Computed values

* CsKPdBr4 (cesium potassium palladium bromide) (Pmmm, #47), neutral Pd vacancy defect, 28-atom simulation cell: DFT (PBE) average outward displacement of the defect's nearest neighbors -0.074 angstrom, maximum displacement of a host atom from its unrelaxed position 0.337 angstrom
* intermetallic FePtPd2Ni4 (P4mm, #99), neutral Fe-on-Ni antisite (next to 4 Ni, 4 Pd and 4 Pt), 32-atom simulation cell: r2SCAN meta-GGA DOS near EF (about ±0.4 eV) 0.869 states/eV per atom, near-EF spin polarization -62.33 %, net spin magnetization integrated over the cell 31.33 μB, largest local spin magnetic moment μ_spin 3.361 μB
* WMoSe4 (P-3m1), Nb substituting for W, 25% Nb: PBE+D3(BJ) unit-cell parameter a 3.293 angstrom, c lattice constant 25.40 angstrom, mean distance between the dopant and its 6 nearest neighbours 2.570 angstrom, relative change in mean atomic volume 0.668 %
* Pt2Mo-type MoNi2 (Immm), (110) surface, 6.3 Å film: DFT (PBE) (remark: doubtful: it includes the strain energy of another functional's geometry) surface formation energy 2.23 J m⁻²